Simulation summary

According to rev-vdW-DF2, a Re_Mo center (site 2 of 2) in Mo3SnS8 (P-6m2) (doped with 8.33% rhenium) (remark: doubtful: the average over energy may be far from the value at the Fermi level itself, and can even change the other way) has a D(E) averaged from about 0.4 eV below to about 0.4 eV above EF of 0.216 states/eV per atom.
According to DFT (PBE), a (001)-cut slab of Fe (iron) (approximately 9 Å thick) has a lattice parameter along the a axis of 2.460 Å, an average nearest-neighbor distance ⟨dNN⟩ of 2.460 Å and a vertical distance between the top and bottom atoms of 7.837 Å.